DFT results

r2SCAN predicts that KLiCN2 [P2/c] has a first-neighbor distance r(C–N) of 1.24 Å, a first-neighbor distance r(Li–N) of 2.10 Å and a first-neighbor distance r(K–N) of 2.84 Å.

r2SCAN+rVV10 gives C11H7ClFN3O [P-1] a first-neighbor distance r(H–N) of 1.02 Å, a first-neighbor distance r(C–H) of 1.08 Å, a first-neighbor distance r(C–O) of 1.23 Å, a first-neighbor distance r(C–N) of 1.32 Å, a shortest N–N distance of 1.32 Å and a first-neighbor distance r(C–F) of 1.35 Å.

r2SCAN gives BaSr2NbO5 [Immm] a first-neighbor distance r(Nb–O) of 2.00 Å, a first-neighbor distance r(Sr–O) of 2.46 Å and a first-neighbor distance r(Ba–O) of 2.97 Å.

r2SCAN+U predicts that SrIn2CrF8 [P-1] has a first-neighbor distance r(Cr–F) of 1.94 Å, a first-neighbor distance r(In–F) of 2.12 Å and a first-neighbor distance r(Sr–F) of 2.41 Å.

r2SCAN predicts that TiV3Fe4 [P4/mmm] has a first-neighbor distance r(V–Fe) of 2.52 Å and a first-neighbor distance r(Ti–Fe) of 2.62 Å.

r2SCAN gives LaPdAuAl2 [P4/nmm] a first-neighbor distance r(Pd–Al) of 2.52 Å, a first-neighbor distance r(Au–Al) of 2.58 Å and a first-neighbor distance r(La–Au) of 3.36 Å.

r2SCAN+rVV10 predicts that C14H11Br2N3O2 [P-1] has a first-neighbor distance r(H–O) of 1.03 Å, a first-neighbor distance r(C–H) of 1.08 Å, a first-neighbor distance r(C–N) of 1.16 Å, a first-neighbor distance r(C–O) of 1.34 Å, a shortest C–C distance of 1.38 Å and a first-neighbor distance r(C–Br) of 1.89 Å.

r2SCAN+rVV10 predicts that Ba2CaSe3 [Fddd] has a first-neighbor distance r(Ca–Se) of 3.05 Å and a first-neighbor distance r(Ba–Se) of 3.20 Å.

r2SCAN predicts that Cu4AgZn5 [P4/mmm] has a first-neighbor distance r(Cu–Zn) of 2.52 Å and a first-neighbor distance r(Ag–Zn) of 2.75 Å.

r2SCAN gives Y2Pd3Si2 [C2/m] a first-neighbor distance r(Pd–Si) of 2.52 Å and a first-neighbor distance r(Y–Si) of 2.92 Å.

r2SCAN gives NaMg4P3 [R-3m] a first-neighbor distance r(Mg–P) of 2.48 Å and a first-neighbor distance r(Na–P) of 3.10 Å.

r2SCAN+rVV10 gives PbInI2Cl [Cmcm] a first-neighbor distance r(Pb–Cl) of 2.92 Å, a first-neighbor distance r(In–Cl) of 3.14 Å and a first-neighbor distance r(Pb–I) of 3.21 Å.

r2SCAN+U predicts that Rb2UCl6 [P21/c] has a first-neighbor distance r(U–Cl) of 2.62 Å and a first-neighbor distance r(Rb–Cl) of 3.34 Å.

r2SCAN gives NiMo2Re2S8 [Imm2] a first-neighbor distance r(Ni–S) of 2.25 Å, a first-neighbor distance r(Mo–S) of 2.32 Å and a first-neighbor distance r(Re–S) of 2.32 Å.

r2SCAN gives La4CoCu3 [Pmm2] a shortest Cu–Cu distance of 2.66 Å, a first-neighbor distance r(Co–Cu) of 2.77 Å, a first-neighbor distance r(La–Co) of 2.93 Å and a first-neighbor distance r(La–Cu) of 2.95 Å.

r2SCAN predicts that NaEuTiNbO6F [Imma] has a first-neighbor distance r(Ti–O) of 1.95 Å, a first-neighbor distance r(Nb–O) of 1.98 Å, a first-neighbor distance r(Na–F) of 2.18 Å and a first-neighbor distance r(Eu–F) of 2.27 Å.

r2SCAN gives Nb6NiGa2 [P-62m] a first-neighbor distance r(Nb–Ni) of 2.49 Å and a first-neighbor distance r(Nb–Ga) of 2.70 Å.

r2SCAN+rVV10 predicts that CsGd2CuS4 [Cmcm] has a first-neighbor distance r(Cu–S) of 2.33 Å, a first-neighbor distance r(Gd–S) of 2.72 Å and a first-neighbor distance r(Cs–S) of 3.32 Å.

r2SCAN gives Pd5GaTe [P4/mmm] a first-neighbor distance r(Pd–Te) of 2.70 Å, a first-neighbor distance r(Pd–Ga) of 2.72 Å and a shortest Pd–Pd distance of 2.72 Å.

r2SCAN+rVV10 gives Y3InSe2 [Immm] a first-neighbor distance r(Y–Se) of 2.88 Å and a first-neighbor distance r(Y–In) of 2.96 Å.

r2SCAN predicts that ScPd9Ag2 [P4/mmm] has a first-neighbor distance r(Pd–Ag) of 2.79 Å, a shortest Pd–Pd distance of 2.79 Å and a first-neighbor distance r(Sc–Pd) of 2.79 Å.

r2SCAN+rVV10 predicts that La6SbAs2S3 [C2/m] has a first-neighbor distance r(La–S) of 2.95 Å, a first-neighbor distance r(La–As) of 3.03 Å and a first-neighbor distance r(La–Sb) of 3.14 Å.

r2SCAN+rVV10 gives lutetium oxide bromide (LuOBr) [R-3m] a first-neighbor distance r(Lu–O) of 2.22 Å and a first-neighbor distance r(Lu–Br) of 2.87 Å.

r2SCAN+rVV10 gives CsRb2GaBi2 [Ibam] a first-neighbor distance r(Ga–Bi) of 2.85 Å, a first-neighbor distance r(Rb–Bi) of 3.58 Å and a shortest Cs–Cs distance of 3.77 Å.